Calculated properties

| Formula | Symmetry | System | Functional | Remark | Result |
|---|---|---|---|---|---|
| Zn2SnSe4 | I-4 | - | SevenNet-l3i5+D3(BJ) (machine-learned potential) | - | enthalpy of formation -0.51 eV atom⁻¹ |
| ZrGeSb | P4/nmm | - | DFT-PBEsol | - | volume per atom 20.6 Å³/atom |
| beta-HgS | - | -1% uniaxial strain along [001] | SCAN | - | strain energy Es 0.181 meV atom⁻¹; uniaxial stress σ (positive in tension) -0.191 GPa |
| ordered Y3Al0.5Ga0.5Se2 | C2/m | - | LAK | - | density of electronic states g(E) within roughly 0.4 eV on either side of the Fermi level 0.225 states/eV per atom |
| In4Sn4BiSb3 | P-43m | - | DFT (LDA) | - | volume per atom 30.8 Å³/atom |
| NiAu2CuSn2 | Immm | - | AM05 | - | density of electronic states g(E) within roughly 0.2 eV on either side of the Fermi level 0.442 states/eV per atom |
| Cd5ZnTe3SSe2 | Cm | - | HISS+SOC | doubtful: it includes the strain energy of another functional's geometry | ΔH_mix relative to Cd5ZnS4Se2 (Cm) and Cd5ZnTe4Se2 (Cm) 11.38 meV atom⁻¹ |
| YAuF6 | R-3 | - | WC | doubtful: it relaxed to a cell whose proportions differ from the given one's by over 8% | volume per atom 15.9 Å³/atom |
| In2PBi | I-42d | - | DFT-PBEsol | - | highest Γ-point phonon frequency of the simulation cell 299.5 1/cm |
| MgLuPt2Al2 | P-3m1 | - | r2SCAN+rVV10 | - | density of electronic states g(E) within roughly 0.2 eV on either side of the Fermi level 0.407 states/eV per atom |
| ordered Sn0.5Si0.5O2 | I-4 | - | DFT (LDA) | - | computed E_gap 3.30 eV |
| CrB2 | P63/mmc | - | hybrid DFT (HSE06) | - | density of electronic states g(E) within roughly 0.4 eV on either side of the Fermi level 0.237 states/eV per atom |
| Sr3La3P3TeSe2 | Cm | - | SevenNet-l3i5 (machine-learned potential) | - | transverse sound velocity vt of the polycrystalline aggregate 2.450 km s⁻¹; Debye characteristic temperature from elastic data 259.2 K |
| CsAuTe | Cmcm | - | DFT-PBEsol | - | electron effective mass m* 0.45 m₀ |
| ordered Cd0.2Zn0.8Se0.2Te0.8 | R3m | - | BLYP | - | computed Eg (direct) 0.301 eV |
| LiBaBi | P4/nmm | - | SevenNet-l3i5 (machine-learned potential) | - | volume per atom 33.7 Å³/atom |